Computed values

Formula  Symmetry  Case  Theory  Remark  Result
pristine Mo(110)  -  C atom (bonded to 3 H and C; C-C 1.52 Å) of intact adsorbed Hf(OEt)4, surface coverage 0.65 nm⁻²  RPBE ΔSCF on r2SCAN+rVV10 geometries  its lab check passed, but had no case like this; a charge-transfer final state, so the main line may lie higher  core-level C 1s binding energy (from the Fermi level, calibrated to one measured line) 284.93 eV
single chlorine atom on the (0001) face of hafnium  -  -  transition-state theory on RPBE with PBEsol's prefactor  the same calculation in r2SCAN+rVV10 missed its lab check on barriers; the program warned about an electronic state; the slab's magnetism may be an artefact  rate per path of hopping in the easiest direction (25 °C) 1.5e+09 s⁻¹; rate per path of hopping in the easiest direction (100 °C) 6.9e+09 s⁻¹; rate per path of hopping in the easiest direction (250 °C) 3.8e+10 s⁻¹; rate per path of hopping in the easiest direction (400 °C) 9.9e+10 s⁻¹
calcium- and silicon-codoped wurtzite GaN, with 16.7% and 16.7% of cation sites occupied, respectively  -  (0001) film, 0% epitaxial strain, one Ga32Ca8Si8N48 SQS supercell  r2SCAN+rVV10  -  density 5.064 g/cm³; effective polar phonon frequency (perpendicular to c) 512 cm-1; effective polar phonon frequency (along c) 479 cm-1
amorphous Ga-Zn-O with Ga:Zn = 1:2  -  O atom (bonded to 1 Ga and 2 Zn at 1.82 to 1.92 Å), melt-quench model no. 4, without defects  HSE06 on r2SCAN geometries  such values missed their lab check; a learned potential made the glass  quadrupole coupling C_Q of ¹⁷O 5.84 MHz
atomic Ni adsorbed on Al-terminated NiAl(100)  -  -  RPBE//rev-vdW-DF2  the same calculation in rev-vdW-DF2 missed its lab check  formation energy (against Ni(s)) -0.38 eV
reaction Sc(N(CH3)2)3* → Sc(CH3NCH2)(N(CH3)2)2* + H* on Al/Sc-terminated Al3Sc(111) precovered with 10.3 Sc per nm²  -  2.03 nm² surface supercell  harmonic transition-state theory on RPBE//rev-vdW-DF2  the program warned about an electronic state; may be too fast, as any rise to the separated fragments isn't counted  log10 of the forward rate constant in s⁻¹ (200 °C) 6.4; log10 of the forward rate constant in s⁻¹ (300 °C) 7.5; log10 of the forward rate constant in s⁻¹ (400 °C) 8.2; log10 of the reaction probability per collision from the gas (300 °C) 0.0
RuCp2 adsorbed on Ru(0001)  -  -  rev-vdW-DF2  this method missed its lab check on binding energies  harmonic free energy of adsorption at 10 Pa (200 °C) 0.05 eV
gaseous Zn(dmae)2  -  name: bis(2-dimethylaminoethoxo)zinc  G0W0@ωB97X-D3(BJ)//ωB97X-D3(BJ)  not checked against measurements  binding energy of occupied level 14 (counted from the highest, with levels of like energy grouped) 14.6 eV; binding energy of occupied level 15 (counted from the highest, with levels of like energy grouped) 14.6 eV; binding energy of occupied level 16 (counted from the highest, with levels of like energy grouped) 15.1 eV; binding energy of occupied level 17 (counted from the highest, with levels of like energy grouped) 15.4 eV; binding energy of occupied level 18 (counted from the highest, with levels of like energy grouped) 15.4 eV; binding energy of occupied level 19 (counted from the highest, with levels of like energy grouped) 16.0 eV
amorphous In-Ga-O with In:Ga = 2:1  -  Ga atom (bonded to 4 O; 2.79 Å from the defect) at an O vacancy (charge +2; the missing O was bonded to 1 In and 2 Ga; nearest metals Ga at 2.1 Å, In at 2.2 Å, Ga at 2.6 Å, Ga at 2.8 Å and In at 3.6 Å)  r²SCAN  not checked against measurements; a learned potential made the glass; includes a lasting rearrangement of the glass; without the cell's charged background, about 0.2 eV higher per unit of positive charge; with the core hole its sign may differ  initial-state Ga 1s binding-energy shift (relative to its element's mean in the defect-free film) -0.03 eV; initial-state Ga 1s binding-energy shift (relative to the same atom without the defect) -0.12 eV
single gold atom on the (0001) face of magnesium  -  -  r2SCAN+rVV10  -  energy change on exchange with a surface atom -0.761 eV
tetragonal SrTiO3  I4/mcm  vacancy of Ti, net spin 1 μB at charge -3 and 0 μB at charge -4  HISS + one-dimensional multiphonon theory with HSE06 coupling  one charge is never the lowest (negative U); depends on the cell's size; may include a distortion of the host itself; from an extrapolated curve; other routes probably dominate; such values missed their lab check badly, and real capture can be far faster  direct multiphonon capture cross-section at 300 K (hole capture at charge -4) 5.8e-18 cm²
diamond-cubic Ge  Fd-3m, No. 227  pair made of a S substitutional and O in an interstitial position, at the measured lattice, charge +2, Cs symmetry, local vibrational mode: the 2nd highest of 3  GGA-PBEsol  -  harmonic wavenumber (64-site cell, one k-point) 431 cm-1
Yb-for-Ga substitution at the (21-30) 180° domain wall of wurtzite-structure GaN  -  IDB* structure, kink-kink separation 2.5 cells, kink-mediated wall motion using the existing kinks, defect charge state q = 0, areal density 1/(87 Å²) on the wall  r2SCAN+rVV10  not checked against measurements  barrier for the wall to step through the defect (easier direction) 0.865 eV; barrier for the wall to step through the defect (harder direction) 0.877 eV; highest overall climb for the wall to pass the defect (easier direction) 1.259 eV; highest overall climb for the wall to pass the defect (harder direction) 1.332 eV; barrier for the same area of wall without the defect 1.138 eV
a-InGaZnO4 cooled at a rate of 3 × 10¹² K/s  -  O atom (neighbours Ga at 1.81 Å (which has 5 O), Ga at 1.83 Å (3 O), In at 2.17 Å (5 O); 3.46 Å from the defect) at an O vacancy holding one H (charge -1; as H on metal; the missing O was bonded to 3 Ga; nearest metals Ga at 1.7 Å, Ga at 2.0 Å, Ga at 2.2 Å, Ga at 3.0 Å and Zn at 3.3 Å)  HSE06 on r2SCAN geometries  such values missed their lab check; a learned potential made the glass; metals trap two of the electrons, and in HSE06 such forms are almost never as stable as charge +1  quadrupole coupling C_Q of ¹⁷O 4.33 MHz; field-gradient asymmetry η 0.55
α-GaN  -  pair made of Cd on the Ga site and Li in an interstitial position, charge +1, spin 1/2, about Cs symmetry, nucleus: Cd with 4 N at 2.10 to 2.21 Å and 1 Li at 2.40 Å, part of the defect, 2.19 Å from the atom with the most spin  PBEsol on HSE06 geometries  -  net spin on the atom (in its Voronoi cell) 0.026 electrons
amorphous Ga-Zn oxide (Ga:Zn = 1:1)  -  Zn atom (neighbours O at 1.97, 2.05, 2.17 and 2.49 Å; H at 1.63 Å; nearest metal Ga at 2.90 Å; 1.63 Å from the defect) at an O vacancy with one H 2.5 Å away (charge -1; as H on metal; the missing O was bonded to 1 Ga and 2 Zn; the metals nearest to the vacant site are Ga at 1.6 Å, Zn at 1.7 Å, Zn at 2.2 Å, Ga at 2.9 Å and Ga at 3.3 Å)  r²SCAN  such values missed their lab check; a learned potential made the glass; metals trap two of the electrons  quadrupole coupling C_Q of ⁶⁷Zn -25.7 MHz; field-gradient asymmetry η 0.64
gaseous AgO  -  name: silver monoxide  PBE0-D3(BJ)//ωB97X-D3(BJ)  -  adiabatic electron affinity 1.28 eV
OsAl  Pm-3m, No. 221  Sn diffusion by exchange with a vacancy, replacing osmium, with an osmium-site vacancy as its partner  PBEsol on r2SCAN geometries  not checked against measurements  solute-vacancy binding energy (positive if they attract) 0.24 eV
Ti-O bond-breaking reaction in wet etching of Ti silicate by aqueous H3PO4 (cluster model Ti(OH)3-OSi(OH)3)  -  1 M etchant, 3 more waters treated explicitly, bond from the metal to the incoming group forms first  r2SCAN-D4/SMD//B3LYP-D4  this method missed its lab check; the change with temperature is unreliable; the metal has fewer neighbors than in many solids, so may react far more easily than its film; the metal may hold too few waters; ωB97M-V's barriers on metals are below measured ones; forms with a further bridge, which can be much lower, were left out  log10 of the Eyring rate per bond in s⁻¹ (80 °C, 1 mol/L of etchant) 6.3; log10 of the Eyring rate per bond in s⁻¹ (160 °C, 1 mol/L of etchant) 7.6
Ta  Im-3m  interstitial He, most stable site, He next to 4 Ta  r²SCAN  -  shortest He-Ta distance 2.02 Å; distance of He from the nearest ideal Ta site 1.85 Å
HfO2/SiO2 on Si(001)  -  O atom (bonded to 3 Hf at 2.02 to 2.35 Å; 1.8 Å from the defect's centre; 4.9 Å into the amorphous HfO2 from the SiO2/HfO2 interface nearest the channel's lower face) at an O vacancy (charge +2; 4.5 Å into the amorphous HfO2 from the SiO2/HfO2 interface nearest the channel's upper face) in a stack  HSE  one small model of the interface; includes a wider rearrangement of the stack  intrinsic-atomic-orbital (IAO) charge of O (ground state) -0.78 e
amorphous ZrF4  -  ligand transfer F* + Hhfac → hfac* + HF, which hands hfac to a top Zr atom (originally bonded to 6 F), 1.39 nm² cell  rev-vdW-DF2//r2SCAN+rVV10  r2SCAN+rVV10 missed its lab check on barriers; one site of one small amorphous model; other bonds change too; the saddle may be that of another motion  overall barrier (largest rise from any state to a later one, desorption included) 1.10 eV
monoclinic HfO2  -  pair made of Ti on the Hf site and N in an interstitial position, total magnetic moment 0 μB for q = -1 and 1 μB for q = -2, metastable configuration at q = -2  HISS  one charge is never the lowest (negative U)  mass-weighted displacement ΔQ between the charge states (-1/-2) 4.70 amu^½ Å; largest displacement of an atom between the charge states (-1/-2) 0.62 Å
post-reaction complex of the ligand exchange Ta(CH3)F4 + Al(CH3)3 → Ta(CH3)2F3 + Al(CH3)2F in the gas phase  -  spin-zero state  ωB97X-D3(BJ)  -  Ta-F distance (bond that the reaction breaks) 2.20 Å; Ta-F Mayer bond order (bond that the reaction breaks) 0.36; Al-C distance (bond that the reaction breaks) 3.70 Å; Al-C Mayer bond order (bond that the reaction breaks) 0.00; Ta-C distance (bond that the reaction forms) 2.15 Å; Ta-C Mayer bond order (bond that the reaction forms) 1.14
F-precovered Ir(211) (12.8 F per nm²) with adsorbed HCOO  -  1.09 nm² surface supercell  r2SCAN+rVV10//rev-vdW-DF2  the same calculation in rev-vdW-DF2 missed its lab check on clean surfaces  formation energy (against H2O(g), CH4(g) and H2(g)) 1.64 eV; change in adsorption energy from the clean surface (positive if weaker) 1.17 eV
gas-phase oxidative addition of SiHCl3 to Pt(CH2CHCH2)2 to form PtH(CH2CHCH2)2(SiCl3)  -  -  PW6B95-D3(BJ)//ωB97X-D3(BJ)  the same calculation in ωB97M-V missed its lab check on transition metals' reaction enthalpies  reaction enthalpy at 298 K -36.8 kJ/mol
Zr-substituted In2O3 (Ia-3, 1.56% of In atoms replaced, dopant density 4.8×10²⁰ cm⁻³)  -  neutral dopant in a periodic supercell, site coordinated by 6 O, undoped r2SCAN lattice parameters, site symmetry 2, without SOC  LAK on r2SCAN geometries  not checked against measurements; another form is close in energy, and other methods may prefer it  Fermi level above the conduction band edge (undoped host with as many electrons in jellium) 0.814 eV
amorphous Zr2Al2O7 network  -  reaction Zr-O + H2 → Zr-H + H-O of one molecule with one Zr-O bond, breaking one 2 Å bond picked to give a low-energy product, where the target Zr has 6 bonds to O and the outgoing O has 3 to Zr, the breaking one meeting the others at 103° and 126°  PBE0-D3(BJ) on r2SCAN+rVV10 geometries  not checked against measurements; a learned potential made the glass; other bonds change too; the search is unsure in glasses with a metal  energy of the molecule beside the bond before it reacts (relative to the free gas and the empty glass) 0.53 eV
ZrB2  P6/mmm, No. 191  Ti diffusing interstitially  PBEsol on r2SCAN geometries  not checked against measurements; a lower path may be missing  migration barrier (within the (001) plane) 0.70 eV; migration barrier (in all three dimensions) 0.79 eV
amorphous In-Zn-O with In:Zn = 1:1  -  O atom (bonded to 3 In and 1 Zn at 2.11 to 2.26 Å), melt-quench model no. 7, without defects  HSE06 on r2SCAN geometries  such values missed their lab check; a learned potential made the glass  quadrupole coupling C_Q of ¹⁷O 2.94 MHz
bixbyite In2O3  Ia-3, No. 206  Br on the O site, net magnetization 1 μB (q = +2), 0 μB (q = +1)  HSE  such energies were too low in their lab check  vertical emission energy if radiative (electron capture at charge +2) 0.95 eV
an extra Co atom in amorphous Al3O3N  -  charge +3, Fermi level at mid-gap, mean over cells' lowest sites  r²SCAN  not checked against measurements; a learned potential made the glass  solution energy (against bulk Co) 3.81 eV; solution energy (against a free Co atom) -0.81 eV